compound	system	theory	remark	result
p(2×2) asymmetric-dimer reconstruction of clean Ge(100)	Cl atom (bonded to Mo, and to Ge of the surface) of intact adsorbed MoO2Cl2, coverage = 0.78/nm2	HSE06 ΔSCF on r2SCAN+rVV10 geometries	not checked against measurements	core-level Cl 2p3/2 binding-energy shift (relative to Cl bonded to Mo in gaseous MoO2Cl2) -2.76 eV
a-InGaZnO4 cooled at a rate of 3 × 10¹² K/s	In atom (neighbours O at 2.12, 2.13, 2.14, 2.15, 2.27 and 2.32 Å; nearest metal Ga at 3.18 Å; 4.86 Å from the defect) at an O vacancy (charge +1; the missing O was bonded to 2 In and 1 Zn; nearest metals Zn at 1.9 Å, In at 2.0 Å, In at 2.0 Å, Ga at 3.3 Å and Zn at 3.6 Å)	LAK on r2SCAN geometries	not checked against measurements; a learned potential made the glass; the isotropic part lacks core polarization; this form is never the stable one in HSE06	isotropic ¹¹⁵In hyperfine coupling 121 MHz; principal ¹¹⁵In hyperfine value (smallest in size) 116 MHz; principal ¹¹⁵In hyperfine value (middle in size) 117 MHz; principal ¹¹⁵In hyperfine value (largest in size) 131 MHz